Simulation summary

Q: What does ωB97M-V//r²SCAN+rVV10 give for the ligand transfer F* + Sn(acac)2 → acac* + SnF(acac), which hands acac to the added Hf atom (originally bonded to 6 F) on HfF4(100) with one added HfF4 unit (1.52 nm² cell) (remark: not checked against measurements)?
A: The relative energy of the most stable bound configuration found, referenced to the separated reactants is -3.17 eV and the ΔE (most strongly bound state found → separated products) is 2.11 eV.